DFT results

* CuPdAg₄ (No. 47): DFT (PBEsol) (remark: doubtful) density of states within about 0.2 eV of the Fermi level 0.264 states/eV per atom
* NaMgLa₂ (No. 25): MS0 density of states within about 0.2 eV of the Fermi level 0.889 states/eV per atom, mean Fermi velocity 3.822 10⁵ m/s
* TiIrCu (No. 63): optB86b-vdW density of states within about 0.2 eV of the Fermi level 0.419 states/eV per atom
* HfZrS₃Te (No. 156), biaxially strained by +0.75% in the (0001) plane: HSE06+D3(BJ) density of states within about 0.2 eV of the Fermi level 0.137 states/eV per atom, energy relative to the unstrained cell 1.280 meV/atom, mean in-plane stress, positive in tension 1.137 GPa